Simulation summary

MgSnBr6 (space group R-3), -3% biaxial strain in the (0001) plane / HISS+SOC / calculated minimum vertical band gap 2.749 eV / strain energy per atom 6.945 meV per atom / mean in-plane stress (negative in compression) -1.440 GPa
rhombohedral CdHg3SeTe3 (space group R3m, no. 160) / N12 / elastic modulus C44 12.18 GPa / VRH Poisson's ratio 0.339 / aggregate compressional wave velocity V_P 2.826 km s⁻¹ / speed of sound (shear waves, polycrystal) 1.396 km s⁻¹ / elastic Debye temperature θ_D 144.5 K
orthorhombic CaMgCd2O4 (space group Cmmm, no. 65) / r²SCAN / electron effective mass m* 0.22 m_0
monoclinic ordered Zr0.5Ti0.5Te2 (space group P2/m, no. 10), [001] axis strained uniaxially by -3% / BEEF-vdW (remark: without LO-TO splitting) / top zone-centre optical mode 229 cm-1
cubic ZrNi4Ga (space group F-43m, no. 216) / LDA / average DOS within approximately ±0.4 eV of the Fermi level 0.812 states/eV per atom
MgZr2Al (space group P4/mmm) / rVV10 / average DOS within approximately ±0.2 eV of the Fermi level 0.872 states/eV per atom / mean magnitude of the group velocity on the Fermi surface 3.145 10⁵ m/s
Sc2AgGa (space group Fm-3m) / WC (remark: doubtful: the average over energy may be far from the value at the Fermi level itself, and can even change the other way) / average DOS within approximately ±0.2 eV of the Fermi level 0.834 states/eV per atom
Zn2Hg2SeTe3 (space group P3m1), -0.8% biaxial strain in the (10-10) plane / HISS / mean atomic volume 29.8 Å3/atom
Ni2Cu2Al (space group I4/mmm), +2% biaxial strain in the (001) plane / r²SCAN / strain perpendicular to the (001) plane -3.196 %
monoclinic Ca2VAsO7 (space group Cm, no. 8), ε = +1% along [100], all other strain components zero / mBEEF / strain energy per atom 0.428 meV per atom / longitudinal stress in uniaxial tension (+) or compression (−) 0.937 GPa
orthorhombic LaCeIr2Ga6 (space group Amm2, no. 38) / MACE-MPA-0 (machine-learned potential) / enthalpy of formation -0.65 eV per atom
orthorhombic ZnAlNO (space group Pmc2_1, no. 26) / GGA-PBEsol / lowest q = 0 optical phonon frequency ν_opt (minus sign if imaginary) 103.1 cm-1 / average high-frequency dielectric constant 4.580 / isotropically averaged refractive index n(λ → ∞) 2.140
tetragonal BeAuVO4 (space group I-4, no. 82) / r²SCAN / enthalpy of formation -1.94 eV per atom
Sc2NiSb (space group Amm2) / r²SCAN / mean atomic volume 20.1 Å3/atom
trigonal Hf2TiSe3Te3 (space group P3m1, no. 156), at a pressure of 1 GPa / r²SCAN / calculated energy band gap 0.00 eV
cotunnite-type CaH2 / PBEsol+D3 / enthalpy of formation -0.77 eV per atom; vs measured: formation enthalpy -181.5 kJ/mol (orthorhombic)
monoclinic ordered Si0.75Ge0.25N (space group Pm, no. 6) / r²SCAN / average high-frequency dielectric constant 5.048 / isotropically averaged refractive index n(λ → ∞) 2.247
monoclinic ZrTiZnN (space group P2/m, no. 10) / PET-OMat-S (machine-learned potential) / B_0 118 GPa
orthorhombic SrSeS (space group Cmcm, no. 63), keeping the BaSeS lattice / LDA / calculated energy band gap 0.36 eV
orthorhombic Ca2Ni4B4ON (space group Cmmm, no. 65) / GGA-PBEsol / B_0 183 GPa
zinc-blende MgTe, (001)-plane biaxial strain: +2.4% / GGA-PBEsol (remark: without LO-TO splitting) / top zone-centre optical mode 237 cm-1; vs measured: unstrained MgTe (phase not stated): zone-centre TO phonon 235 cm⁻¹ (300 K, Raman spectroscopy)
monoclinic Nb2Ti2CN3 (space group Pm, no. 6) / HSE / calculated energy band gap 0.00 eV
rhombohedral Ti2CGe (space group R3m, no. 160) / r2SCAN+SOC / enthalpy of formation -0.89 eV per atom
Dy2AsO2 (space group I4/mmm), on the lattice of Sc2AsO2 / GGA-PBEsol / net spin moment 2.03 μB per atom